First-principles data

At the r2SCAN, of the electrons alone, at long wavelengths level, I4 Li2 Mg1 (space group I-42m) shows a n_max − n_min of 0.003 and an index of refraction (n) of 1.793. At the r2SCAN level, Ag1 O3 Pd3 (space group Pmm2) shows a formation energy per atom of -0.36 eV atom⁻¹.